compound; symmetry; case; functional; remark; result
tetragonal SrTiO3; -; +3.6% shear strain between [110] and [001]; HSE06 hybrid DFT; -; "mean nearest-neighbour (NN) spacing 2.092 Å; shortest Ti–X distance (X in the first shell) 1.949 Å; longest center-to-vertex distance in the Ti coordination polyhedron 1.951 Å"
KC2S2; I4/mmm; -; optB88-vdW; -; atomic volume 23 A^3/atom
Sr5MgO6; C2/m; -; r2SCAN meta-GGA; -; atomic volume 16 A^3/atom
VS2; R3m; -3.6% uniaxial strain along [1-100]; HISS; -; maximum site-projected spin moment 1.107 μ_B
Na2HgSiS3Se; Cm; -; HSE06 hybrid DFT; -; E_f -0.8 eV/atom
Na2HgSnCl6; R3; -; HSE06 hybrid DFT; -; atomic volume 27 A^3/atom
MgCd3SeTe3; R3m; -; CAM-B3LYP; -; calculated Eg (direct) 4.021 eV
HfZr2Ru3; P4/mmm; -4.5% uniaxial strain along [001], other dimensions held; DFT (PBEsol); -; frequency of the lowest Γ-point optical mode (negative values denote imaginary frequencies) 82.91 cm-1
Sn3O4; Pbam; -; r2SCAN meta-GGA; -; atomic volume 17 A^3/atom
Sc2PdCu; P4/mmm; -; HSE06 hybrid DFT; -; frequency of the lowest Γ-point optical mode (negative values denote imaginary frequencies) 106.5 cm-1
Sn2GeSiO8; C2/m; -; r2SCAN meta-GGA; without LO-TO splitting; top zone-centre optical mode 833 cm-1
MgLa2O4; Imma; -; HSE06 hybrid DFT; doubtful; harmonic mean of the directional hole effective masses 1.522 mₑ